Simulation summary

We ran LAK on r2SCAN geometries on an O atom (bonded to 3 Ga at 1.86 to 1.92 Å) in amorphous In-Ga-Zn oxide (In:Ga:Zn = 1:4:1) (defect-free, quenched sample 3) (remark: such values missed their lab check; a learned potential made the glass) and found that its C_Q(¹⁷O) is 5.51 MHz.

We ran LAK on r2SCAN geometries on an O atom (bonded to 1 In and 2 Ga; 3.90 Å from the defect) at interstitial H (charge -1; as H on metal; nearest metals In at 1.8 Å, In at 1.9 Å, Ga at 2.9 Å, Ga at 3.0 Å and Ga at 3.1 Å) in amorphous phase of In-Ga-Zn-O with 3:2:1 cation stoichiometry (remark: such values missed their lab check; a learned potential made the glass; usually not the lowest form at this charge; includes a lasting rearrangement of the glass; the sign means little, as η is near 1) and found that its C_Q(¹⁷O) is 4.48 MHz.

When an O atom (bonded to 2 Ga and 1 Zn; 2.52 Å from the defect) at an O vacancy holding two H (charge +2; as one H on metal and a hydroxyl; the missing O was bonded to 2 Ga and 1 Zn; nearest metals Ga at 1.9 Å, Ga at 1.9 Å, Ga at 2.9 Å, Zn at 3.0 Å and Zn at 3.3 Å) in amorphous Ga-Zn-O with Ga:Zn = 1:2 is calculated with r2SCAN (remark: such values missed their lab check; a learned potential made the glass; the sign means little, as η is near 1), the C_Q(¹⁷O) is 5.39 MHz and the asymmetry parameter of the nuclear quadrupole interaction is 0.91.

We ran HSE06 on r2SCAN geometries on an O atom (bonded to 1 In and 3 Zn; 3.05 Å from the defect) at an O vacancy holding one H (charge +1; as H on metal; the missing O was bonded to 2 Ga and 1 Zn; nearest metals Ga at 1.7 Å, Zn at 2.1 Å, Ga at 2.8 Å, Zn at 2.9 Å and In at 3.4 Å) in amorphous phase of In-Ga-Zn-O with 2:1:2 cation stoichiometry (remark: such values missed their lab check; a learned potential made the glass; includes a lasting rearrangement of the glass) and found that its C_Q(¹⁷O) is 1.66 MHz.

We ran r2SCAN on an O atom (bonded to 1 In and 2 Zn; 3.01 Å from the defect) at an O vacancy holding one H (charge +1; as H on metal; the missing O was bonded to 1 In, 1 Ga and 2 Zn; nearest metals Ga at 1.8 Å, Zn at 2.0 Å, In at 2.5 Å, Zn at 2.6 Å and Ga at 3.2 Å) in amorphous phase of In-Ga-Zn-O with 1:1:4 cation stoichiometry (remark: such values missed their lab check; a learned potential made the glass) and found that its C_Q(¹⁷O) is 5.65 MHz and its asymmetry parameter of the nuclear quadrupole interaction is 0.61.

We ran r2SCAN on an O atom (bonded to 2 In and 1 Ga; 3.62 Å from the defect) at an O vacancy holding one H (charge -1; as H on metal; the missing O was bonded to 2 In and 1 Ga; nearest metals Ga at 1.5 Å, In at 1.8 Å, In at 2.3 Å, Ga at 3.0 Å and Ga at 3.3 Å) in amorphous In-Ga-O with In:Ga = 1:1 (remark: such values missed their lab check; a learned potential made the glass; it may ionize in a larger cell; metals trap two of the electrons, and in HSE06 such forms are almost never as stable as charge +1) and found that its C_Q(¹⁷O) is 4.03 MHz and its asymmetry parameter of the nuclear quadrupole interaction is 0.57.

When an O atom (neighbours Zn at 2.05 Å (which has 4 O), In at 2.09 Å (4 O), In at 2.11 Å (5 O); 2.55 Å from the defect) at an O vacancy holding two H (charge 0; as two H on metals; the missing O was bonded to 2 In and 1 Zn; nearest metals Zn at 1.8 Å, In at 1.9 Å, In at 2.4 Å, In at 3.1 Å and Zn at 3.6 Å) in amorphous In-Zn-O with In:Zn = 1:2 is calculated with HSE06 on r2SCAN geometries (remark: such values missed their lab check; a learned potential made the glass), the C_Q(¹⁷O) is -6.01 MHz and the asymmetry parameter of the nuclear quadrupole interaction is 0.80.

When an O atom (bonded to 3 Ga at 1.81 to 1.95 Å) in amorphous Ga-Zn-O with Ga:Zn = 2:1 (sample 3, generated by quenching, no defect introduced) is calculated with r2SCAN with semicore states (remark: such values missed their lab check; a learned potential made the glass), the C_Q(¹⁷O) is 3.99 MHz.

When an O atom (bonded to 4 In at 2.18 to 2.26 Å) in amorphous In-Zn-O with In:Zn = 2:1 (sample 4, generated by quenching, no defect introduced) is calculated with r2SCAN with semicore states (remark: such values missed their lab check; a learned potential made the glass), the C_Q(¹⁷O) is 1.97 MHz.

When an O atom (bonded to 3 Ga at 1.82 to 2.02 Å) in amorphous In-Ga-O with In:Ga = 1:5 (sample 4, generated by quenching, no defect introduced) is calculated with r2SCAN with semicore states (remark: such values missed their lab check; a learned potential made the glass), the C_Q(¹⁷O) is 4.37 MHz.

We ran LAK on r2SCAN geometries on an O atom (bonded to 1 In and 3 Zn; 2.54 Å from the defect) at an O vacancy holding two H (charge 0; as two H on metals; the missing O was bonded to 2 In and 2 Zn; nearest metals In at 2.0 Å, Zn at 2.0 Å, Zn at 2.2 Å, In at 2.7 Å and Ga at 3.3 Å) in amorphous InGaZnO₄ generated with a cooling rate of 3 K/ps (remark: such values missed their lab check; a learned potential made the glass) and found that its C_Q(¹⁷O) is -3.18 MHz.

We ran r2SCAN on an O atom (bonded to 2 Ga and 2 Zn; 3.89 Å from the defect) at an O vacancy (charge 0; the missing O was bonded to 3 Ga; nearest metals Ga at 1.5 Å, Ga at 1.6 Å, Ga at 2.3 Å, Ga at 3.4 Å and Ga at 3.4 Å) in amorphous Ga-Zn oxide (Ga:Zn = 5:1) (remark: such values missed their lab check; a learned potential made the glass) and found that its C_Q(¹⁷O) is 2.98 MHz and its asymmetry parameter of the nuclear quadrupole interaction is 0.13.